{"formula": "amorphous oxide of In and Ga in the atomic ratio 1:1", "case": "O atom (bonded to 3 In and 1 Ga; 3.64 Å from the defect) at an O vacancy holding one H (charge +1; as H on metal; the missing O was bonded to 3 In and 1 Ga; nearest metals Ga at 1.9 Å, In at 2.3 Å, In at 2.6 Å, In at 2.7 Å and Ga at 3.6 Å)", "xc": "LAK on r2SCAN geometries", "remark": "such values missed their lab check; a learned potential made the glass; the sign means little, as η is near 1", "¹⁷O quadrupolar coupling constant C_Q [MHz]": 1.59}
{"formula": "Ta2N", "sg": "P-31m", "case": "interstitial Ga", "xc": "optB86b-vdW on r2SCAN geometries", "remark": "not checked against measurements; it pushes an atom of N off its site", "heat of solution of Ga from bulk gallium [eV]": 5.36}
{"formula": "GeS₂ (amorphous)", "case": "reaction Ge-S + H2S → Ge-SH + H-S of one molecule with one Ge-S bond, post-reaction structure for one scissile bond (2.14 Å, chosen for a low TS), attacked Ge center bound to 3 S, leaving-group S to 2 Ge at 100° to the scissile bond", "xc": "r2SCAN+rVV10", "remark": "a learned potential made the glass; the attacked bond doesn't fully break", "Ge···S separation of the attacked centre and the leaving atom [Å]": 2.40, "r(Ge_attacked–S_molecule) [Å]": 2.17, "distance of the transferred hydrogen atom from the molecule's sulfur atom [Å]": 4.60, "interatomic distance between the departing S and the migrating H [Å]": 1.35}
{"formula": "HfCp(NMe2)3 adsorbed on bare β-Si3N4(0001)", "case": "coverage 0.67 per nm², intact", "xc": "r2SCAN+rVV10", "remark": "not checked against measurements; partly dissociated, with a bond stretched by over 18%; the surface is metastable, as it has a lower form; at best metastable, as a reacted form is lower in r2SCAN+rVV10", "adsorption energy (negative if bound) [eV]": -5.89}
{"formula": "isolated Ag adatom on monolayer WS₂ under 3% biaxial tensile strain", "xc": "transition-state theory on PBEsol with r2SCAN+rVV10's prefactor", "remark": "the same calculation in r2SCAN+rVV10 missed its lab check on barriers; only a scale, as the barrier is under 3 kT", "jump rate per path along the easiest diffusion direction at 25 °C [s⁻¹]": 5.2e+10, "jump rate per path along the easiest diffusion direction at 100 °C [s⁻¹]": 9.1e+10, "jump rate per path along the easiest diffusion direction at 250 °C [s⁻¹]": 1.7e+11, "jump rate per path along the easiest diffusion direction at 400 °C [s⁻¹]": 2.5e+11}
{"formula": "a bilayer of WSSe (S-W-Se from the bottom) on WSSe (Se-W-S from the bottom) in AbA BcB stacking", "case": "at -2% biaxial strain, sites lettered from the bottom, anions in capitals", "xc": "rev-vdW-DF2", "remark": "not checked against measurements", "E_v vs. top-surface vacuum level [eV]": -4.902, "conduction band minimum relative to the top vacuum level [eV]": -3.721}
{"formula": "Ta(CH₃)₃(NH)Cl₂* decomposition to Ta(CH₃)₂(NH)Cl₂* and CH₃* over the N-terminated (101̄1) facet of epsilon-TaN", "xc": "RPBE//rev-vdW-DF2", "remark": "this method puts whole depositions too far uphill", "reaction energy E_rxn, non-interacting separate adsorbates [eV]": -1.92}
{"formula": "reaction Ti(N(CH3)2)2Cl2* → Ti(N(CH3)2)Cl2* + N(CH3)2* on Al-terminated Al3Ti(110) precovered with 7.1 CH3 per nm²", "case": "in-plane cell area 1.4 nm²", "xc": "harmonic transition-state theory on RPBE//rev-vdW-DF2", "remark": "an adsorbed state may be short-lived; the layer has a lower arrangement that the search missed; the layer rearranges into a higher form than its reference, and a lower one may exist; the search may have missed a lower arrangement of the layer; the layer is metastable; only an estimate, as no saddle converged; may be too fast, as any rise to the separated fragments isn't counted; the reactant is unbound in this method, so this means little", "base-10 logarithm of the forward reaction rate constant in s⁻¹ at 200 °C": -48.1, "base-10 logarithm of the forward reaction rate constant in s⁻¹ at 300 °C": -38.1, "base-10 logarithm of the forward reaction rate constant in s⁻¹ at 400 °C": -31.0}
{"formula": "ferroelectric o-phase (Pca21) HfO₂ (001) layer between two grounded Mo (110) contacts", "case": "10 cation layers in the film, Mo (bcc, Im-3m) strained to the film's in-plane lattice, sharp-interface monodomain model, P defined with respect to cubic fluorite", "xc": "RPBE on r2SCAN+rVV10 geometries", "remark": "the same calculation in r2SCAN+rVV10 missed its lab check; includes any change in the interface's bonding", "Δφ_Bn on switching P from pointing toward the electrode to pointing away from it [eV]": -0.42}
{"formula": "α-cristobalite SiO₂(101) surface with 4.9 single silanol groups per nm²", "case": "band of the umbrella of CH3 bonded to O (2 modes per cell) at the reacting site after the step O-Hf(OMe)3* → O-HfH(OMe)2* + H2C=O (earlier: Hf(OMe)4 monomer binds at O-H and loses OMe as MeOH), in-plane cell area of 1.6 nm²", "xc": "r2SCAN+rVV10", "remark": "not checked against measurements; the product may have lower forms", "per-cell infrared absorption intensity for light polarized normal to the surface [km/mol]": 0.6}
{"formula": "initially bare Ge(100), with buckled dimers (p(2×2)), then modified (added HCl: 1.6 per nm²)", "case": "recoil ejection of Cl from the surface, kick along the outward normal to the Cl atom, which has 1 Cl-Ge bond to the surface and is outermost, 1.28 nm² cell at 0 K, one trajectory after a recoil of 4.036 eV", "xc": "r2SCAN molecular dynamics", "normal kinetic energy of the Cl atom at 13.11 fs [eV]": 3.11, "normal kinetic energy of the Cl atom at 24.1 fs [eV]": 2.25, "normal kinetic energy of the Cl atom at 41.7 fs [eV]": 1.37, "normal kinetic energy of the Cl atom at 61.5 fs [eV]": 0.89, "normal kinetic energy of the Cl atom at 85.7 fs [eV]": 0.64}
{"formula": "SnO₂ (amorphous)", "case": "one H2 molecule, at one cell's bottleneck, in a ring of 4 Sn and 4 O atoms, centred 1.6 Å from the nearest atom of the undisturbed glass, closest contact H to O 1.79 Å", "xc": "r2SCAN+rVV10", "remark": "not checked against measurements; a learned potential made the glass; for the intact gas, which may also react with the glass", "activation energy of permeability (peak of the lowest-barrier path across the glass, gas-phase reference) [eV]": 3.00, "diffusion barrier (highest point on the lowest-barrier path through the glass, relative to the lowest-energy site) [eV]": 3.15, "ZPVE contribution to the permeation energy barrier [eV]": 0.21}
{"formula": "gaseous SiCl(NMe2)", "case": "name: chloro(dimethylamido)silicon", "xc": "G0W0@ωB97X-D3(BJ)//ωB97X-D3(BJ)", "binding energy of occupied level 1, counted from the highest, with levels of like energy grouped [eV]": 9.3, "binding energy of occupied level 2, counted from the highest, with levels of like energy grouped [eV]": 9.7, "binding energy of occupied level 3, counted from the highest, with levels of like energy grouped [eV]": 11.7, "binding energy of occupied level 4, counted from the highest, with levels of like energy grouped [eV]": 12.0, "binding energy of occupied level 5, counted from the highest, with levels of like energy grouped [eV]": 13.0, "binding energy of occupied level 6, counted from the highest, with levels of like energy grouped [eV]": 13.8}
{"formula": "amorphous oxide of In and Zn in the atomic ratio 1:5", "case": "Zn atom (bonded to 4 O at 1.98 to 2.03 Å), non-defective cell, melt-quench realization 5", "xc": "LAK on r2SCAN geometries", "remark": "such values missed their lab check; a learned potential made the glass", "⁶⁷Zn NMR quadrupolar coupling parameter C_Q [MHz]": 21.8}
{"formula": "cubic SrTiO3 (Pm-3m) with H on 1.23% of the O sites (6.2×10²⁰ cm⁻³)", "case": "periodic array of neutral dopants, at the undoped r2SCAN lattice, no spin-orbit coupling", "xc": "r2SCAN", "remark": "the same calculation in HSE06 missed its lab check", "rigid-band electron optical effective mass of the undoped host at equal carrier density [mₑ]": 0.714, "unscreened plasma energy of the undoped host in the rigid-band approximation at the same electron concentration [eV]": 1.10}
{"formula": "monoclinic ZrO2", "sg": "P21/c", "case": "Pd on Zr's site, charge -3, spin 1/2, about C1 symmetry, nucleus: Pd with 4 O at 2.09 to 2.26 Å, part of the defect and with the most spin", "xc": "HSE06", "Voronoi spin population of the atom [electrons]": 0.766, "net s-electron spin within the atom's projector augmented-wave sphere [electrons]": -0.002, "d-orbital spin population in the atom's PAW sphere [electrons]": 0.769}